Task: estimate the harmonic transition-state theory on optB88-vdW//rev-vdW-DF2 result for the reaction Sc(CH3)Cp2* → ScCp2* + CH3* on Al/Sc-terminated Al3Sc(111) (remark: the same calculation in rev-vdW-DF2 missed its lab check on barriers).
Answer: log10 of the backward rate constant in s⁻¹ (300 °C, per site at unit coverages) 9.4

Q: What does HSE06 give for a complex of Mn substituting for Ga and Si substituting for Ga in gallium nitride (charge +1, spin 2, about Cs symmetry, nucleus: Ga with 4 N at 1.94 to 1.96 Å, 3.16 Å from the atom with the most spin, mean of 2 alike) (remark: the isotropic part lacks core polarization)?
A: The isotropic ⁶⁹Ga hyperfine coupling a is 14.3 MHz and the axial ⁶⁹Ga hyperfine coupling b (A∥ = a + 2b) is 0.91 MHz.

Q: What does HSE06-D3//r2SCAN+rVV10 give for RuCp2 adsorbed on Si(111), with one F on each top Si atom (intact molecule, surface coverage 0.87 nm^-2) (remark: not checked against measurements; the gap nearly closes, so it's sensitive to the cell and method; an idealized termination)?
A: The adsorption energy (negative if bound) is -0.38 eV.

Q: What does RPBE give for tantalum trialuminide (I4/mmm) (D0₂₂ lattice at a fixed pressure of 8 GPa, sheared on the (001) plane along [010], other stress components relaxed, stress and strain referenced to the compressed state) (remark: past the first instability in r2SCAN)?
A: The true shear stress (at 24.5% shear strain) is 19.5 GPa, the true shear stress (at 28% shear strain) is 20.0 GPa and the true shear stress (at 31.5% shear strain) is 19.3 GPa.

Q: What does BEEF-vdW on rev-vdW-DF2 geometries give for an ordered monolayer of the carboxylic acid C12H22O2 (R-COOH → RCOO* + H*, R = undec-10-enyl, H* on a surface anion) on bare monoclinic ZrO2(-111) substrate (grafting density 4.51 molecules/nm², 2 per simulation cell) (remark: not checked against measurements)?
A: The reaction energy per molecule (from the uncoated surface and the gas, negative if favourable) is -2.01 eV.

Task: estimate the DD-RSH-CAM + a hydrogenic model with r2SCAN's band mass result for Se substituting for N in anosovite-type tantalum(V) nitride (Wyckoff position 8f, coordinated by 3 Ta at 2.01 Å on average) (remark: this method missed its lab check).
Answer: transition level above valence band (+1/0) 2.31 eV and transition level below conduction band (+1/0) 0.00 eV

Task: estimate the r2SCAN+rVV10 + transition-state theory with a kT/h prefactor result for regular lanthanum-oxygen bond near the interface of amorphous La2O3 on amorphous HfO2 (0.9 Å into the amorphous HfO2 from interface 1, total charge 0, reaction: La-O + H2 → La-H + H-O) (remark: one path at one site in one model; the H2 is bound to the site; not checked against measurements).
Answer: log10 of the zero-point-corrected forward rate per second (at 125 °C) 7.5, log10 of the zero-point-corrected forward rate per second (at 400 °C) 9.9, log10 of the zero-point-corrected reverse rate per second (at 125 °C) 10.2 and log10 of the zero-point-corrected reverse rate per second (at 400 °C) 11.5

Q: What does rev-vdW-DF2 give for an ordered monolayer of the amine C10H6F17N (R-NH2 → RNH2*, R = 1H,1H,2H,2H-perfluorodecyl) on bare tetragonal SrTiO3(001), SrO-ended (1.65 molecules per nm², 1 per cell)?
A: The number of gauche bonds in the tails is 1 per cell, the mean number of bonds to the surface is 2 per molecule, the bond length from the molecule's N to the surface's Sr is 2.72 Å and the bond length from the molecule's F to the surface's Sr is 2.98 Å.

Q: What does PBE0-D3(BJ)//ωB97X-D3(BJ) give for the gas-phase dissociative electron attachment e⁻ + Hf(NMe2)3(O2CH) → Hf(NMe2)3 + O2CH⁻ (remark: not checked against measurements)?
A: The thermochemical threshold energy at 0 K is 2.35 eV.

Q: What does r2SCAN on HSE06 geometries give for a complex of Zn substituting for Al and Zn substituting for Al in corundum (alumina) (charge 0, spin 1, about Ci symmetry, nucleus: O with 2 Al at 1.85 to 1.94 Å and 2 Zn at 1.98 to 2.16 Å, with the most spin, mean of 2 alike) (remark: HSE06, which gave the structure, may spread the hole too far)?
A: The quadrupole coupling eQVzz/h of ¹⁷O is -7.34 MHz and the net spin on the atom (in its Voronoi cell) is 0.426 electrons.

Task: estimate the optB88-vdW//rev-vdW-DF2 result for the reaction CNH2* → CNH* + H* on Si-terminated Mo5Si3(110) (remark: the same calculation in rev-vdW-DF2 missed its lab check).
Answer: activation barrier from the adsorbed reactant 1.55 eV

Task: estimate the HSE06 result for an O vacancy with added S near the interface of amorphous SiO2 on amorphous InGaZnO4 (6.4 Å into the amorphous InGaZnO4 from interface 1) (remark: one site in one model; a nearby site is lower; a lower state of another sort isn't counted; a lower structure may be missing; the passivant doesn't stay bonded at the defect; includes a wider rearrangement of the stack; an unsure charge correction; not checked against measurements).
Answer: passivation reaction energy (negative if exothermic) exchanging atoms with orthorhombic S8 (Fermi level at mid-gap of amorphous InGaZnO4) -2.81 eV and passivation reaction energy (negative if exothermic) from H2S, releasing H2 (Fermi level at mid-gap of amorphous InGaZnO4) -2.39 eV

Task: estimate the ωB97X-D3(BJ) result for MoBr4 + BCl3 → MoBr3Cl + BBrCl2 (gas-phase ligand exchange).
Answer: reaction entropy at 298 K and 1 bar 24.4 J/(mol K) and zero-point contribution to the reaction enthalpy -0.4 kJ/mol

Q: What does PBEsol on r2SCAN geometries give for Ti diffusion via vacancies in vanadium nitride (P-6m2) (on the V sublattice, in a pair with one V vacancy) (remark: not checked against measurements)?
A: The solute-vacancy binding energy (positive if they attract) is 0.33 eV.

Q: What does rev-vdW-DF2 give for the loss of one O atom from adsorbed CO2 to the Rh(211) surface, leaving CO* and O*, at an oxygen precoverage of 7.5 atoms per nm² (slab cell with a surface area of 1.07 nm²) (remark: the barrier may be too high, as the path starts above the reactants' lowest state; the layer rearranges into a higher form than its reference, and a lower one may exist)?
A: The C-O distance in the transition state (breaking bond) is 1.75 Å, the magnitude of the transition state's imaginary frequency (rigid slab) is 398 cm-1, the net Bader charge on the adsorbate in the transition state is -0.70 e and the zero-point correction to the forward barrier is -0.06 eV.

Task: estimate the r2SCAN on r2SCAN+rVV10 geometries result for a vacuum-separated Hf0.5Zr0.5O2 (001) slab containing 6 cation planes and constructed from the non-centrosymmetric orthorhombic structure (space group Pca2_1) (c polar axis, Hf and Zr ordered in alternate planes, 1×2 lateral cell, 2 pairs of OH⁻ (positive face) and H⁺ (negative face), 1 Ca at Hf sites plus 1 O vacancy per 53 Å² cell, dopants in the innermost layers) (remark: not checked against measurements; includes a rearrangement of a face).
Answer: solution energy (taking up rock-salt CaO and giving off monoclinic HfO2) -0.030 eV per Ca

Q: What does PBEsol give for Mg-doped polar orthorhombic (Pca2_1) HfO2 with Mg on 3.12% of cation sites, compensating vacancies on 1.56% and uncompensated vacancies on 3.12% of the O sites (zero stress, one Hf31MgO61 special quasirandom structure (SQS)) (remark: not checked against measurements)?
A: The lattice constant a is 5.219 Å, the lattice constant b is 5.010 Å and the lattice constant c is 5.038 Å.

Task: estimate the RPBE//rev-vdW-DF2 result for NO* on Al/Cu-terminated θ-CuAl2(101) (slab cell with a surface area of 1.41 nm²) (remark: not checked against measurements; the surface itself rearranges; at best metastable in rev-vdW-DF2).
Answer: mean adsorption energy per adsorbate (negative if bound) (2.8 per nm²) -2.09 eV, mean adsorption energy per adsorbate (negative if bound) (7.1 per nm²) -1.82 eV and mean adsorption energy per adsorbate (negative if bound) (8.5 per nm²) -1.48 eV

Q: What does r2SCAN give for O interstitial at the Ga core of the vacancy-type Frank partial in gallium arsenide (F-43m) (b = 1/3⟨111⟩, line direction ⟨110⟩, stacking fault on (111), lowest-energy core structure found, one defect per 16.0 Å of dislocation line)?
A: The distance from O to its nearest atom (in the bulk, charge 0) is 1.75 Å, the Löwdin charge of O (in the bulk, charge 0) is -0.73 e and the relaxation volume (in the bulk, charge 0) is 13.2 Å³.

Q: What does ωB97M-V/SMD//B3LYP-D4 give for the intermediate in the aqueous cleavage of the Si-O bond of Si(OH)2-O in the ring Si(OH)2O(Si(OH)2O) (a cluster model of strained SiO2) by HF with H3O⁺ (3 further explicit waters, etchant at 1 mol/L, its parts already together, associative path; at this point: adduct)?
A: The Si-O Wiberg bond order (bond to the leaving group) is 0.48, the intrinsic atomic orbital charge on the central Si is 1.95 e, the intrinsic atomic orbital charge on the leaving O is -0.86 e and the Si-F Wiberg bond order (new bond) is 0.54.

Task: estimate the ωB97M-V/SMD//B3LYP-D4 with no outer waters result for the aqueous species Cu(C3H4N2)3⁺ (trigonal planar, singlet, ligand bound by 3 ring N, protonated at ring N ×3; ligand, in any protonation state: imidazole).
Answer: Wiberg bond order from Cu to the ligand's ring N 0.18

Task: estimate the r2SCAN result for C on Si's site with added F near the interface of nitrided SiO2 on the polar faces of 4H-SiC (0.7 Å from interface 1 into the 4H-SiC, Si-face (0001) 4H-SiC in contact with nitrided SiO2) (remark: one site in one model; one charge is only metastable; the same calculation in HSE06 missed its lab check).
Answer: transition level above valence band of 4H-SiC (+3/+1) -0.76 eV and transition level above valence band of 4H-SiC (+2/+1) -2.50 eV

Q: What does rev-vdW-DF2 give for the SiI3N(CH3)2 adsorbate on a Si/Ti-terminated (131) slab of C54-type TiSi2 (bulk axes a < b < c) (remark: an adsorbed state has a lower form, perhaps behind a barrier; some starts fell apart, so it may be short-lived)?
A: The shortest bond from adsorbate I to surface Ti is 2.81 Å, the longest C-N bond length within the adsorbate is 1.47 Å, the N-Si bond length within the adsorbate is 1.71 Å and the longest Si-I bond length within the adsorbate is 2.62 Å.

Q: What does r2SCAN+rVV10 give for OH adsorbed on the clean TiC(100) surface (coverage 0.82 per nm², reacted: split into O (on C and Ti) and H (on C), 1 O-H bond opened) (remark: this method missed its lab check; other products may be lower)?
A: The reactive adsorption energy from the gas (negative if exothermic) is -3.56 eV.

Task: estimate the LAK on r2SCAN geometries result for a Zn atom (bonded to 4 O; 3.19 Å from the defect) at interstitial H (charge -1; as H on metal; nearest metals In at 1.8 Å, Zn at 2.5 Å, Zn at 2.6 Å, Zn at 2.7 Å and Zn at 3.2 Å) in a-In-Zn-O (cation ratio In:Zn = 1:3) (remark: such values missed their lab check; a learned potential made the glass; usually not the lowest form at this charge).
Answer: quadrupole coupling C_Q of ⁶⁷Zn -24.4 MHz

Q: What does binary-encounter-Bethe (BEB) theory on G0W0 levels//ωB97X-D3(BJ) give for gaseous InBr2 (name: indium dibromide) (remark: not checked against measurements)?
A: The total electron-impact ionization cross section at 10 eV is 0.134 Å², the total electron-impact ionization cross section at 12 eV is 1.06 Å², the total electron-impact ionization cross section at 15 eV is 3.46 Å², the total electron-impact ionization cross section at 20 eV is 6.70 Å², the total electron-impact ionization cross section at 30 eV is 10.3 Å² and the total electron-impact ionization cross section at 50 eV is 12.8 Å².

Q: What does PBEsol give for the [1-11]-oriented step edge on the (110) face of molybdenum disilicide (C11b structure, unreconstructed, one-layer-high step edge) (remark: not checked against measurements; not resolved from the numerical error)?
A: The step-step repulsion coefficient A (in an energy per length of A/w² for terraces of width w) is 64 meV Å.

Q: What does HSE06 (relaxed in HSE06) give for hydrogen interstitial defect in a-In-Sn-O, In/Sn = 9/1 (S4 (153-atom structural model)) (remark: a learned potential made the glass; not checked against measurements; the RPA puts such levels lower in energy)?
A: The transition level below conduction band (+1/-1, between each charge's most stable site, counting only the hydride at -1) is -1.31 eV and the transition level below conduction band (+1/-1, between each charge's most stable site) is -1.12 eV.

Q: What does r2SCAN give for (110) cleavage of ceria (Fm-3m) (CaF2 prototype, layer spacing at the cut 1.92 Å, each side ending in a mixed Ce/O plane) (remark: not checked against measurements; may depend on the slab's thickness)?
A: The relaxed work of separation (both faces together, in the 1×1 cell) is 2.45 J/m².

Task: estimate the PBEsol (partly with r2SCAN force constants) + T-matrix and Boltzmann transport result for Zr substituting for Al in aluminum nitride (q = -1, 2 unpaired e⁻, directional avg., excl. free-carrier scattering) (remark: the same calculation in r2SCAN missed its lab check on dopants that give free carriers; the defect's scattering is probably a little low; leaves out scattering by the defect's spin or reorientation; from a small supercell, whose images affect the defect strongly).
Answer: threshold defect concentration (lowering the lattice thermal conductivity at 300 K by 10%) 2.2e+18 cm⁻³ and threshold defect concentration (lowering the lattice thermal conductivity at 300 K by 50%) 3.7e+19 cm⁻³

Q: What does r2SCAN give for an O atom (bonded to 1 In, 1 Ga and 2 Zn; 2.63 Å from the defect) at an O vacancy (charge 0; the missing O was bonded to 2 In and 1 Ga; nearest metals Zn at 1.5 Å, Ga at 1.8 Å, In at 2.2 Å, In at 2.4 Å and In at 3.7 Å) in amorphous phase of In-Ga-Zn-O with 1:2:1 cation stoichiometry (remark: not checked against measurements; a learned potential made the glass; with the core hole its sign may differ)?
A: The initial-state O 1s binding-energy shift (relative to its element's mean in the defect-free film) is 0.41 eV and the initial-state O 1s binding-energy shift (relative to the same atom without the defect) is -0.03 eV.

Q: What does r2SCAN+rVV10 give for the band of the symmetric N-H stretch of hydrogen-bonded NH2 bonded to Si (2 modes per cell) at the reacting site before the step N-H* + SiMe3(NMe2) → N-SiMe3* + HNMe2 on β-phase Si3N4 (10-10) surface with areal densities of 4.5 NH2/nm² and 4.5 NH/nm² (1.3 nm² per periodic cell)?
A: The mean length of the stretching bonds is 1.017 Å, the Cartesian force constant between the bond's two atoms (along the bond) is 39.5 eV/Å² and the hydrogen-bond length from H to N is 2.13 Å.